crystal  space group  method  result
CaAg$_{2}$As$_{2}$  P$\bar{3}$m1, no. 164  WC  density of states within about 0.2 eV of the Fermi level 0.542 states/eV per atom
Sr$_{3}$GaO  Pm$\bar{3}$m, no. 221  GGA-PBEsol  volume 26.0 Å³/atom